Computed values

rVV10 run on LaCu2Sb2Se2O4 in I4/mmm, Co substituting for Cu, 1 in 8 finished: ΔE_sub = 0.13 eV